Au2 Ca5 Ir1 (Pbam, No. 55) was studied in r²SCAN, where its free-carrier plasma energy without interband screening equals 2.52 eV, its minimum unscreened ħω_p over polarizations equals 2.35 eV, its position of the lowest plasmon resonance equals 10.60 eV, its plasmonic FOM (−Re ε/Im ε) at 633 nm equals 0.39, its absorptance averaged over the solar spectrum in the opaque limit equals 42 % and its fraction of daylight transmitted by a 10-nm-thick film equals 38 %. Within r²SCAN, Ag1 Cu1 La1 Si2 (I-4m2, No. 119) is found to have a L* of 74, an a* (CIELAB colour) of -1, a CIE b* of -2 and a colour coordinate C* (CIELAB) of 2. Within GW (G₀W₀@r²SCAN), Ba3 O5 Sc2 Te1 (P4/mmm, No. 123) is found to have a computed direct gap E_g^dir of 3.46 eV, a quasiparticle renormalization factor Z at the VBM of 0.80, a CBM quasiparticle weight Z of 0.82, a computed E_g^SOC of 3.20 eV and a computed SOC-corrected minimum direct gap of 3.20 eV. Within r²SCAN, Co4 Ga1 Y4 (C2/m, No. 12) is found to have a number of 4p electrons per gallium atom in filled states of 2.6 and a Ga 4p-band center vs. E_F (occupied states) of -2.61 eV. Ag1 Au1 Te2 (Immm, No. 71) was studied in r²SCAN+rVV10, where its ε_1 at 633 nm equals 0.76 and its imaginary part of the dielectric function at 633 nm equals 14. Within r²SCAN, Cs1 Nb1 O8 P2 (P2_1/c, No. 14) is found to have a m_h* (∥ a) of 5.1 m0. Within r²SCAN, Ga2 In1 Y1 (P4/mmm, No. 123) is found to have a free-carrier plasma energy without interband screening of 6.53 eV, a minimum unscreened ħω_p over polarizations of 6.20 eV, a position of the lowest plasmon resonance of 13.44 eV, a plasmonic FOM (−Re ε/Im ε) at 633 nm of 0.51, an absorptance averaged over the solar spectrum in the opaque limit of 28 % and a fraction of daylight transmitted by a 10-nm-thick film of 15 %. Cl1 H3 K4 (Cmmm, No. 65) was studied in r²SCAN+rVV10, where its avg. Bader vol. (K) equals 23.6 Å³, its avg. Bader vol. (H) equals 22.5 Å³ and its avg. Bader vol. (Cl) equals 36.5 Å³.